Crystal; Space group; Method; Cohesive energy E_coh from ACFDT-RPA [eV/atom]
TiW7 intermetallic; P4/mmm, #123; the RPA on formation and cohesion (on r²SCAN's orbitals); 7.99